At the GGA-PBEsol level, tetragonal MgMnSTe [P4/mmm, #123] (remark: not the ground state) shows a net magnetic moment of 1.13 μB per atom. According to GGA-PBEsol, tetragonal LaNi₂S₄ [I4₁/a, #88] (antiferromagnetic order between adjacent (110) planes) has a density of states within about 0.4 eV of the Fermi level of 0.695 states/eV per atom and a spin polarisation near the Fermi level of -12.60 %. Measurements on unstrained BaZrO3 (cubic perovskite, Pm-3m) find a smallest direct gap of 5.3 eV (Gamma-Gamma). According to GGA-PBEsol, rhombohedral BaZrO₃ (barium zirconate) [R-3, #148] (in the SrZrO₃ lattice) (remark: doubtful: two programs disagree under PBEsol) has a theoretical smallest direct gap of 4.300 eV. According to PET-OMat-S (machine-learned potential), Ti6PdSn [P3] has a transverse speed of sound in a polycrystal of 2.956 km/s and an elastic Debye temperature of 381.8 K.